Compound & Space group & Functional & Lattice constant a [Å] & Lattice constant b [Å] & Lattice constant c [Å] \\
\hline
MnTlF5 & Pnma & PBE+U & 6.846 & 8.343 & 7.993 \\